Computed values

| Compound | Case | Method | Closest N-Cu approach [Å] | QTAIM (Bader) atomic charge of the N solute [e] | Change in grain boundary normal expansion with respect to the clean boundary [Å] |
|---|---|---|---|---|---|
| N at the Σ3 (112)[1-10] symmetric tilt grain boundary in fcc Cu | interstitial, 3.19 solute atoms per nm² | r²SCAN | 1.96 | -1.21 | 0.26 |